InGaZnO$_4$ in a low-density amorphous state at 5.24 g/cm³, Zn atom (neighbours O at 1.91, 1.98, 2.01 and 2.09 Å; nearest metal Zn at 3.11 Å; 2.3 Å from the defect) at an O vacancy (charge +2; the missing O was bonded to 2 In and 1 Zn; nearest metals In at 2.0 Å, In at 2.1 Å, Zn at 2.3 Å, Ga at 3.1 Å and Zn at 3.2 Å) by LAK ΔSCF on r2SCAN geometries (remark: not checked against measurements; a learned potential made the glass; includes a lasting rearrangement of the glass; without the cell's charged background, about 0.2 eV higher per unit of positive charge) -> E$_B$(Zn 2p) − ⟨E$_B$(Zn 2p, defect-free film)⟩ 0.11 eV